Computed values

When KNaBa2Br6 in #146 is calculated with HSE06+BSE, the binding energy of the lowest direct exciton is 0.742 eV, the energy of the lowest bright exciton is 4.945 eV and the refractive index at 589 nm with excitons is 1.827.
We ran HSE06+BSE on Rb2LuScS4 in #164 (remark: doubtful) and found that its binding energy of the lowest direct exciton is 0.569 eV, its energy of the lowest bright exciton is 3.010 eV and its refractive index at 589 nm with excitons is 2.489.
We ran HSE06+BSE on Ti3SnO8 in P-43m (on the lattice of Zr3SnO8) and found that its binding energy of the lowest direct exciton is 0.413 eV, its energy of the lowest bright exciton is 3.062 eV and its refractive index at 589 nm with excitons is 2.872.
We ran HSE06+BSE on Lu6WO12 in #148 (remark: doubtful) and found that its binding energy of the lowest direct exciton is 0.725 eV, its energy of the lowest bright exciton is 3.938 eV and its refractive index at 589 nm with excitons is 2.185.
We ran G0W0+BSE on Ba2HgO2Cl2 in #12 (using the Sr2HgO2Cl2 cell parameters) and found that its binding energy of the lowest direct exciton is 1.246 eV, its energy of the lowest bright exciton is 5.214 eV and its refractive index at 589 nm with excitons is 2.039.
We ran HSE06+BSE on CaO2 in #33 (-3% isotropic strain within the (001) plane) and found that its binding energy of the lowest direct exciton is 2.518 eV, its energy of the lowest bright exciton is 5.115 eV and its refractive index at 589 nm with excitons is 1.879. In the lab, unstrained CaO2 (tetragonal, I4/mmm) shows a refractive index of 1.895 (at 589 nm).
When BeZnI2Br2 in #5 is calculated with HSE06+BSE, the binding energy of the lowest direct exciton is 1.155 eV, the energy of the lowest bright exciton is 3.679 eV and the refractive index at 589 nm with excitons is 2.038.
We ran HSE06+BSE on InSeO3F in #11 and found that its binding energy of the lowest direct exciton is 0.723 eV, its energy of the lowest bright exciton is 4.358 eV and its refractive index at 589 nm with excitons is 1.904.